With DFT-LDA, we obtain for orthorhombic BaCoIrAs$_{2}$ (space group No. 22) a density of states N(E) averaged over approximately E$_{F}$ ± 0.4 eV of 0.706 states/eV per atom.
With LAK, we obtain for La4SnGe3 (space group Cm) a density of states N(E) averaged over approximately E$_{F}$ ± 0.4 eV of 0.684 states/eV per atom.
With DFT-LDA, we obtain for triclinic IrGeTe$_{4}$ (space group No. 2) a density of states N(E) averaged over approximately E$_{F}$ ± 0.4 eV of 0.444 states/eV per atom.
With r2SCAN-L, we obtain for tetragonal Zr$_{8}$Pt$_{2}$AgAu (space group No. 139) a density of states N(E) averaged over approximately E$_{F}$ ± 0.4 eV of 0.649 states/eV per atom.
With DFT (PBEsol), we obtain for tetragonal VCuAs (space group No. 129) a density of states N(E) averaged over approximately E$_{F}$ ± 0.4 eV of 0.573 states/eV per atom.
With v2-sregTM, we obtain for L10 MnPd a density of states N(E) averaged over approximately E$_{F}$ ± 0.4 eV of 0.406 states/eV per atom and a largest local magnetic moment (spin contribution) of 3.912 Bohr magnetons. As measured, MnPd (CuAuI type, P4/mmm) has an ordered moment of 4.4 μB (for Mn, 298 K, neutron diffraction).
Calculations on cubic Pd$_{3}$RuSi$_{8}$ (space group No. 221) with MS-B86bl (remark: doubtful) yield a density of states N(E) averaged over approximately E$_{F}$ ± 0.4 eV of 0.224 states/eV per atom.
Calculations on Ti3C2Ge (space group P63/mmc) with r2SCAN+rVV10 yield a density of states N(E) averaged over approximately E$_{F}$ ± 0.4 eV of 0.306 states/eV per atom.
Calculations on Mg2RuIn3 (space group R-3m) with hybrid DFT (HSE06) yield a density of states N(E) averaged over approximately E$_{F}$ ± 0.4 eV of 0.334 states/eV per atom, a Hill-averaged shear modulus G$_{H}$ of 35.29 GPa, a Young's modulus (Voigt–Reuss–Hill average) of 92.09 GPa, a C$_{11}$ of 103.6 GPa, a C$_{12}$ of 53.85 GPa and a C$_{13}$ of 60.03 GPa.
Calculations on tetragonal Mg$_{3}$CdZr$_{4}$Zn$_{4}$ (space group No. 107) with SOGGA11 yield a density of states N(E) averaged over approximately E$_{F}$ ± 0.4 eV of 0.584 states/eV per atom and a MgZrZn–CdZrZn mixing energy (P4/nmm endmembers as reference) of -17.47 meV atom⁻¹.
Calculations on monoclinic Cu$_{7}$AgS$_{4}$ (space group No. 8) with vdW-DF-C09 (remark: doubtful: it relaxed to a cell whose proportions differ from the given one's by over 8%) yield a density of states N(E) averaged over approximately E$_{F}$ ± 0.4 eV of 0.161 states/eV per atom.
Calculations on monoclinic Ti$_{2}$MoZr$_{6}$N$_{3}$ (space group No. 12) (-2% [010] uniaxial strain) with r2SCAN+rVV10 yield a density of states N(E) averaged over approximately E$_{F}$ ± 0.4 eV of 0.676 states/eV per atom, a strain energy per atom of 3.067 meV atom⁻¹ and a stress along the uniaxial loading direction (positive for tension) of -2.823 GPa.
Calculations on orthorhombic HfNiCuAl (space group No. 44) with r2SCAN+rVV10 yield a density of states N(E) averaged over approximately E$_{F}$ ± 0.4 eV of 0.427 states/eV per atom.
Calculations on trigonal HgMnSeTe (space group No. 156) with DFT (r2SCAN) (remark: not the ground state) yield a density of states N(E) averaged over approximately E$_{F}$ ± 0.4 eV of 0.039 states/eV per atom, a spin polarisation of the electronic states near the Fermi level of 53.28 % and a largest local magnetic moment (spin contribution) of 4.483 Bohr magnetons.
With DFT (PBEsol), we obtain for AlB2 (space group P6/mmm) a density of states N(E) averaged over approximately E$_{F}$ ± 0.4 eV of 0.124 states/eV per atom.
With DFT (r2SCAN), we obtain for orthorhombic ordered Hf$_{0.25}$Zr$_{0.75}$Pd$_{2}$ (space group No. 71) a density of states N(E) averaged over approximately E$_{F}$ ± 0.4 eV of 0.515 states/eV per atom, a highest zone-center phonon frequency of the computed cell of 194.3 cm-1 and a HfPd$_{2}$–ZrPd$_{2}$ mixing energy (I4/mmm endmembers as reference) of 0.196 meV atom⁻¹.